First-principles data

Crystal  Space group  System  Functional  Remark  Computed smallest direct gap [eV]
ZrSi5N8  I-4  +1.5% biaxial strain in the (001) plane  GFN1-xTB (tight binding)  -  1.919
MgIn2GeO6  P-6m2  6 GPa  HSE06@PBE  -  2.080
KLiSe  P4/nmm  -  GW (G₀W₀@PBE)  -  4.272
YTlBr4  Cmmm  -  HSE06@PBE  -  3.930
Hg3S2Se  C2  -  HSE06@PBE  -  1.580
LaBiAl2O6  R32  (0001) in-plane biaxial strain of -4.5%  WC  -  2.934
GaAlSb2  P3m1  -  RPBE  -  0.232
TiWO5  I4mm  at 1.5 GPa  LDA  -  0.646
HfZr3O8  Pmm2  +4.5% shear strain between [100] and [010]  GGA-PBEsol  -  4.000
marcasite-type FeSe2  -  under uniaxial strain of +2.4% in the [010] direction  GW (G₀W₀@PBE)  doubtful  0.749
Pb2TiSnO6  I4/m  -  GGA-PBEsol  -  2.269
HfTiO4  P21  +3% uniaxial strain along [001]  PBE0  -  4.977
CdAl2Se2Te2  C2  -  GGA-PBEsol  -  1.519
Pb3ZrTi2O9  Cmm2  [010], [100] shear strain component = +6.75%  GGA-PBE  -  2.745
PbAl2HfO6  P4/mmm  -  MS2  -  3.010
AlTaO4  I41md  -  GGA-PBE  -  2.620